Computed values

compound	space group	case	functional	remark	result
Ta	Im-3m	F bound to a monovacancy, equilibrated vacancies, P_F2 = 1 bar, provided no compound phase forms	RPBE on rescaled r²SCAN geometries	not checked against measurements	common logarithm of the equilibrium F-to-host atom ratio in solid solution at 100 °C -2.5; common logarithm of the equilibrium F-to-host atom ratio in solid solution at 400 °C -2.8; common logarithm of the equilibrium F-to-host atom ratio in solid solution at 800 °C -2.8
Al	Fm-3m	interstitial F, under 1 bar each of HF and H2, if no compound forms	PBEsol on rescaled r²SCAN geometries	not checked against measurements	common logarithm of the equilibrium F-to-host atom ratio in solid solution at 100 °C -12.3; common logarithm of the equilibrium F-to-host atom ratio in solid solution at 400 °C -8.5; common logarithm of the equilibrium F-to-host atom ratio in solid solution at 800 °C -6.7
HfN	Fm-3m	F interstitial, p(HF) = p(H2) = 1 bar, assuming no compound formation	r²SCAN+rVV10 on rescaled r²SCAN geometries	not checked against measurements	common logarithm of the equilibrium F-to-host atom ratio in solid solution at 100 °C -42.7; common logarithm of the equilibrium F-to-host atom ratio in solid solution at 400 °C -26.0; common logarithm of the equilibrium F-to-host atom ratio in solid solution at 800 °C -18.2
TiN	Fm-3m	F interstitial, p(F2) = 1 bar, compound formation neglected	r²SCAN+rVV10 on rescaled r²SCAN geometries	not checked against measurements	common logarithm of the equilibrium F-to-host atom ratio in solid solution at 100 °C -36.6; common logarithm of the equilibrium F-to-host atom ratio in solid solution at 400 °C -22.5; common logarithm of the equilibrium F-to-host atom ratio in solid solution at 800 °C -15.9
Ag	Fm-3m	F bound to a monovacancy, vacancies in thermal equilibrium, HF and H2 partial pressures of 1 bar each, neglecting compound formation	PBEsol on rescaled r²SCAN geometries	not checked against measurements; it has a very soft mode at the vacancy, so its vibrations are rough	common logarithm of the equilibrium F-to-host atom ratio in solid solution at 100 °C -21.5; common logarithm of the equilibrium F-to-host atom ratio in solid solution at 400 °C -12.7; common logarithm of the equilibrium F-to-host atom ratio in solid solution at 800 °C -8.5
TiAlN2	I41/amd	F interstitial, F_N plus the kicked-out N atom, p_F2 = 1 bar, competing compounds not considered	PBEsol on rescaled r²SCAN geometries	not checked against measurements	common logarithm of the equilibrium F-to-host atom ratio in solid solution at 100 °C -30.3; common logarithm of the equilibrium F-to-host atom ratio in solid solution at 400 °C -18.8; common logarithm of the equilibrium F-to-host atom ratio in solid solution at 800 °C -13.3
TiSi	Pnma	interstitial F, under 1 bar of F2, if no compound forms	r2SCAN	not checked against measurements; beyond the dilute limit, so only a formal value	common logarithm of the equilibrium F-to-host atom ratio in solid solution at 100 °C 2.6; common logarithm of the equilibrium F-to-host atom ratio in solid solution at 400 °C -0.7
AuAl2	Fm-3m	F interstitial, p(F2) = 1 bar, compound formation neglected	RPBE on rescaled r²SCAN geometries	not checked against measurements; beyond the dilute limit, so only a formal value	common logarithm of the equilibrium F-to-host atom ratio in solid solution at 100 °C 17.1; common logarithm of the equilibrium F-to-host atom ratio in solid solution at 400 °C 8.1; common logarithm of the equilibrium F-to-host atom ratio in solid solution at 800 °C 4.0
Ni2Si	Pnma	interstitial F, under 1 bar of F2, if no compound forms	RPBE on rescaled r²SCAN geometries	not checked against measurements	common logarithm of the equilibrium F-to-host atom ratio in solid solution at 100 °C -21.9; common logarithm of the equilibrium F-to-host atom ratio in solid solution at 400 °C -14.1; common logarithm of the equilibrium F-to-host atom ratio in solid solution at 800 °C -10.4
RhAl	Pm-3m	F interstitial, p(HF) = p(H2) = 1 bar, assuming no compound formation	r2SCAN	not checked against measurements	common logarithm of the equilibrium F-to-host atom ratio in solid solution at 100 °C -53.4; common logarithm of the equilibrium F-to-host atom ratio in solid solution at 400 °C -31.6; common logarithm of the equilibrium F-to-host atom ratio in solid solution at 800 °C -21.4
ScAl	Pm-3m	interstitial F, under 1 bar of F2, if no compound forms	PBEsol on rescaled r²SCAN geometries	not checked against measurements; beyond the dilute limit, so only a formal value	common logarithm of the equilibrium F-to-host atom ratio in solid solution at 100 °C 35.7; common logarithm of the equilibrium F-to-host atom ratio in solid solution at 400 °C 18.3; common logarithm of the equilibrium F-to-host atom ratio in solid solution at 800 °C 10.3
Pd2Si	P-62m	F interstitial, p(HF) = p(H2) = 1 bar, assuming no compound formation	r²SCAN+rVV10 on rescaled r²SCAN geometries	not checked against measurements	common logarithm of the equilibrium F-to-host atom ratio in solid solution at 100 °C -24.7; common logarithm of the equilibrium F-to-host atom ratio in solid solution at 400 °C -15.8; common logarithm of the equilibrium F-to-host atom ratio in solid solution at 800 °C -11.5